Computed values

crystal & space group & system & functional & remark & result \\
\hline
Mg$_{2}$S$_{4}$Sn & I-42m & biaxially strained by +2.4% in the (100) plane & GGA-PBEsol & - & elastic strain energy 2.808 meV atom⁻¹; mean in-plane normal stress in the tension-positive convention 0.750 GPa \\
Hg$_{3}$Mg$_{2}$Te$_{7}$Zn$_{2}$ & R3m & biaxially strained by -2.25% in the (10-10) plane & SevenNet-0+D3(BJ) (machine-learned potential) & - & elastic strain energy 5.024 meV atom⁻¹; mean in-plane normal stress in the tension-positive convention -1.111 GPa \\
NiCuAl2 & Imm2 & +1% biaxial strain in the (001) plane & PET-OMat-S (machine-learned potential) & - & elastic strain energy 2.061 meV atom⁻¹; mean in-plane normal stress in the tension-positive convention 2.430 GPa \\
beta-NOTa & - & shear strain of +0.75% between the [001] and [010] directions & r2SCAN+rVV10 & - & elastic strain energy 0.221 meV atom⁻¹; shearing stress 0.887 GPa \\
cyanogen & Pbca & (001)-plane biaxial strain: +2%, cell clamped out of plane & PET-OMat-S+D3(BJ) (machine-learned potential) & - & elastic strain energy 0.599 meV atom⁻¹; mean in-plane normal stress in the tension-positive convention 0.194 GPa \\
Si$_{2}$Sr$_{3}$Zn$_{4}$ & C2/m & biaxially strained by +1.5% in the (001) plane & SevenNet-0 (machine-learned potential) & - & elastic strain energy 2.138 meV atom⁻¹; mean in-plane normal stress in the tension-positive convention 0.902 GPa \\
La9Co2NiBi3 & P-3m1 & -2.4% uniaxial strain along [1-100] & r²SCAN & - & elastic strain energy 2.493 meV atom⁻¹; uniaxial tensile stress (negative in compression) -0.971 GPa \\
A15 IrNb$_{3}$ & - & biaxially strained by +1.2% in the (111) plane & MACE-MPA-0 (machine-learned potential) & - & elastic strain energy 4.692 meV atom⁻¹; mean in-plane normal stress in the tension-positive convention 3.598 GPa \\
Ca$_{4}$SSb$_{2}$ & I-42d & biaxially strained by +1% in the (001) plane & GGA-PBEsol & - & elastic strain energy 1.598 meV atom⁻¹; mean in-plane normal stress in the tension-positive convention 0.984 GPa \\
MgZnO2 & I-42d & +1.5% biaxial strain in the (001) plane & MACE-MPA-0 (machine-learned potential) & - & elastic strain energy 1.853 meV atom⁻¹; mean in-plane normal stress in the tension-positive convention 1.587 GPa \\
chalcostibite copper antimony disulfide & Pnma & uniaxially strained by -1.2% along [010] & CHGNet 0.3.0+D3(BJ) (machine-learned potential) & doubtful: it relaxed to a cell whose proportions differ from the given one's by over 8% & elastic strain energy 0.307 meV atom⁻¹; uniaxial tensile stress (negative in compression) -0.382 GPa \\
niobium tetratelluride & P4/mcc & biaxially strained by +0.75% in the (100) plane & r²SCAN & - & elastic strain energy 0.759 meV atom⁻¹; mean in-plane normal stress in the tension-positive convention 0.632 GPa \\
NiTiZn$_{5}$ & P4/mmm & biaxially strained by +0.8% in the (001) plane & r²SCAN & doubtful & elastic strain energy 0.362 meV atom⁻¹ \\
In4Al2P3Sb2As & R3 & -2.25% biaxial strain in the (10-10) plane, other dimensions held & r²SCAN & - & elastic strain energy 13.18 meV atom⁻¹; mean in-plane normal stress in the tension-positive convention -3.598 GPa \\
AlPd$_{6}$Ta & P4/mmm & uniaxially strained by +2% along [001] & PET-OMat-S (machine-learned potential) & - & elastic strain energy 2.725 meV atom⁻¹; uniaxial tensile stress (negative in compression) 3.016 GPa \\
Mo$_{8}$V & I4/mmm & biaxially strained by +2.4% in the (001) plane & r²SCAN & doubtful & elastic strain energy 27.74 meV atom⁻¹ \\